lithium niobite (LiNbO2) (R3m, #160), H_i by HSE06 -> (+1/0) charge transition level above the VBM 1.77 eV, (+1/0) charge transition level below the CBM 0.68 eV, (0/-1) charge transition level above the VBM 1.98 eV, (0/-1) charge transition level below the CBM 0.47 eV
Al2GeO4F2 (Pnma), Al vacancy by HSE06 -> (-2/-3) charge transition level above the VBM 3.02 eV, (-2/-3) charge transition level below the CBM 3.45 eV
monoclinic hafnium(IV) oxide (P21/c, #14), Sr_Hf-Sr_Hf complex by r2SCAN (remark: the host may rearrange around Sr_Hf–Sr_Hf(0); the host may rearrange around Sr_Hf–Sr_Hf(-2)) -> (0/-2) charge transition level above the VBM 0.43 eV
CaTiTeO6 (P312, #149), Ti_Te by DD-RSH-CAM -> (0/-2) charge transition level above the VBM 2.94 eV, (0/-2) charge transition level below the CBM 3.06 eV
rock-salt magnesium monoxide, Cr_i by DD-RSH-CAM -> (+3/+2) charge transition level above the VBM 3.88 eV, (+3/+2) charge transition level below the CBM 4.69 eV, (+2/+1) charge transition level above the VBM 5.60 eV, (+2/+1) charge transition level below the CBM 2.97 eV, (+1/0) charge transition level above the VBM 7.38 eV, (+1/0) charge transition level below the CBM 1.18 eV
trimagnesium diantimonide (Mg3Sb2) (P-3m1, #164), C_Sb by HSE06 -> (0/-1) charge transition level above the VBM 0.00 eV, (0/-1) charge transition level below the CBM 0.62 eV
bismuth(III) selenite (Bi2(SeO3)3) (P21/c, #14), Pb_Bi, Wyckoff 4e, x = 0.33, y = 0.13, z = 0.69 by HSE06 -> (+1/-1) charge transition level above the VBM 1.07 eV, (+1/-1) charge transition level below the CBM 3.71 eV
α-beryllium monoxide, F_O by PBE0 (remark: some electrons of F_O(-3) may be the host's own) -> (-1/-3) charge transition level above the VBM 9.30 eV
B-ditantalum pentoxide, Ru_i by DD-RSH-CAM (remark: further charges may be stable) -> (+1/0) charge transition level above the VBM 4.85 eV, (+1/0) charge transition level below the CBM 0.85 eV
RbLiHfS3 (Cmcm), Ba on Rb's site by r2SCAN with HSE06 band edges (remark: further charges may be stable) -> (+1/0) charge transition level above the VBM 2.50 eV, (+1/0) charge transition level below the CBM 0.02 eV
Ag2Al2TeS3 (C2, #5), Te_S, 4c site (0.25, 0.29, 0.7) by r2SCAN with HSE06 band edges -> (+1/0) charge transition level above the VBM 0.51 eV, (+1/0) charge transition level below the CBM 2.09 eV
DyMoO4Cl (C2/m, #12), O_i by r2SCAN with HSE06 band edges (remark: 4f levels left out) -> (+2/+1) charge transition level above the VBM 0.54 eV, (+2/+1) charge transition level below the CBM 3.26 eV, (+1/0) charge transition level above the VBM 0.91 eV, (+1/0) charge transition level below the CBM 2.89 eV, (0/-2) charge transition level above the VBM 1.91 eV, (0/-2) charge transition level below the CBM 1.89 eV
ZnBe3Se4 (P-43m), Se on Zn's site by HSE06 (remark: further charges may be stable) -> (+2/+1) charge transition level above the VBM 0.40 eV, (+2/+1) charge transition level below the CBM 3.16 eV, (+1/0) charge transition level above the VBM 0.96 eV, (+1/0) charge transition level below the CBM 2.60 eV, (0/-2) charge transition level above the VBM 2.25 eV, (0/-2) charge transition level below the CBM 1.31 eV
monoclinic digallium trisulfide, Mg_Ga, Wyck. 4a, frac. coords. 0 0.07 0 by DD-RSH-CAM (remark: further charges may be stable) -> (0/-1) charge transition level above the VBM 0.96 eV, (0/-1) charge transition level below the CBM 2.56 eV
C3H4BN2Cl3 (P-1, #2), v_Cl, crystallographic site 2i, (x, y, z) = (0.26, 0.25, 0.94) by DD-RSH-CAM -> (+1/-1) charge transition level above the VBM 3.89 eV, (+1/-1) charge transition level below the CBM 3.74 eV
alpha-aluminum(III) oxide (R-3c, #167), F_O-v_O complex by PBE0 (remark: F_O–v_O(-2) has rearranged away from the named sites; at or just beyond a band edge in HSE06) -> (-2/-3) charge transition level above the VBM 8.53 eV, (-2/-3) charge transition level below the CBM 0.32 eV
SrCa2Se3 (P-3m1, #164), F_Se, 2d position, fractional coordinates 1/3, 2/3, 0.82 by HSE06 -> (+1/0) charge transition level above the VBM 2.92 eV, (+1/0) charge transition level below the CBM 0.05 eV
YCuW2O8 (P-1, #2), N_O, crystallographic site 2i, (x, y, z) = (0.46, 0.3, 0.52) by DD-RSH-CAM (remark: further charges may be stable) -> (0/-1) charge transition level above the VBM 2.43 eV, (0/-1) charge transition level below the CBM 1.04 eV
delafossite LaCuO2, Cu_i by HSE06 (remark: further charges may be stable) -> (+1/0) charge transition level above the VBM 2.72 eV, (+1/0) charge transition level below the CBM 1.14 eV, (0/-1) charge transition level above the VBM 2.87 eV, (0/-1) charge transition level below the CBM 1.00 eV
zirconium tungstate (ZrW2O8) (P213, #198), Cl_O, Wyck. 4a, frac. coords. 0.48 0.48 0.48 by HSE06 -> (+1/0) charge transition level above the VBM 3.80 eV, (+1/0) charge transition level below the CBM 1.38 eV
Zn4Se3S (R3m, #160), H_i by r2SCAN with HSE06 band edges -> (+1/-1) charge transition level above the VBM 1.56 eV, (+1/-1) charge transition level below the CBM 0.91 eV
Na2BeB2O5 (C2/c, #15), Al_Be by r2SCAN with HSE06 band edges -> (+1/0) charge transition level above the VBM 5.89 eV, (+1/0) charge transition level below the CBM 0.87 eV, (0/-1) charge transition level above the VBM 6.19 eV, (0/-1) charge transition level below the CBM 0.57 eV
Bi$_{3}$B$_{5}$O$_{12}$ (Pnma, #62), cerium-for-bismuth substitution, site 8d at 0.01 0.51 0.6 by r2SCAN+rVV10 with HSE06 band edges -> (+1/0) charge transition level above the VBM 2.08 eV, (+1/0) charge transition level below the CBM 2.62 eV, (0/-1) charge transition level above the VBM 4.20 eV, (0/-1) charge transition level below the CBM 0.50 eV
AgZn2GaSe4 (I-42m, #121), v_Ag by r2SCAN with HSE06 band edges -> (0/-1) charge transition level above the VBM 0.06 eV, (0/-1) charge transition level below the CBM 1.77 eV
scheelite-type KTcO4 (I41/a), O vacancy by r2SCAN with HSE06 band edges (remark: further charges may be stable) -> (+2/+1) charge transition level above the VBM 1.64 eV, (+2/+1) charge transition level below the CBM 3.13 eV, (+1/0) charge transition level above the VBM 2.95 eV, (+1/0) charge transition level below the CBM 1.82 eV
BaZr4(PO4)6 (R-3, #148), Tm_Ba by r2SCAN with HSE06 band edges (remark: 4f levels left out) -> (+1/0) charge transition level above the VBM 5.38 eV, (+1/0) charge transition level below the CBM 1.05 eV, (0/-1) charge transition level above the VBM 5.91 eV, (0/-1) charge transition level below the CBM 0.52 eV
MgMoN2 (P63/mmc), interstitial Mo by HSE06 -> (+1/0) charge transition level above the VBM 0.67 eV, (+1/0) charge transition level below the CBM 0.57 eV
LaPS4 (I41/acd, #142), Eu_La, on the 8b lattice site at 0, 0.25, 0.12 by r2SCAN+rVV10 with HSE06 band edges -> (0/-1) charge transition level above the VBM 1.77 eV, (0/-1) charge transition level below the CBM 1.76 eV
2H-MoS2 (P63/mmc), Ga on Mo's site by HSE06 (remark: further charges may be stable) -> (0/-1) charge transition level above the VBM 0.34 eV, (0/-1) charge transition level below the CBM 1.11 eV
chalcopyrite BeSnP2, P_i by HSE06 -> (+1/-1) charge transition level above the VBM 1.24 eV, (+1/-1) charge transition level below the CBM 0.40 eV
BaSi6ON8 (Imm2, #44), N_Si, Wyckoff 8e, x = 0.2, y = 0.34, z = 0.97 by HSE06 (remark: further charges may be stable) -> (+1/0) charge transition level above the VBM 1.22 eV, (+1/0) charge transition level below the CBM 4.40 eV, (0/-1) charge transition level above the VBM 1.35 eV, (0/-1) charge transition level below the CBM 4.27 eV, (-1/-2) charge transition level above the VBM 2.96 eV, (-1/-2) charge transition level below the CBM 2.67 eV
C10H6N2O4 (P-1), O vacancy, site 2i at 0.29 0.43 0.92 by HSE06 -> (+1/0) charge transition level above the VBM 0.38 eV, (+1/0) charge transition level below the CBM 2.46 eV